- indium(I) selenide (P3̄m1, #164), (112̄0) in-plane biaxial strain of -1.5%, no out-of-plane cell relaxation: HSEsol lowest optical phonon at the zone centre (negative if imaginary) 87.32 cm⁻¹
- Ca₂ZnAsSb (Cmc2₁, #36): SevenNet-0 (machine-learned potential) lowest optical phonon at the zone centre (negative if imaginary) 44.65 cm⁻¹
- LuTeCl (P4/nmm, #129): DFT-PBEsol lowest optical phonon at the zone centre (negative if imaginary) 62.69 cm⁻¹
- KNa₂BiBr₆ (R3, #146), (0001) in-plane biaxial strain of +1.6%: MACE-MPA-0 (machine-learned potential) lowest optical phonon at the zone centre (negative if imaginary) 40.75 cm⁻¹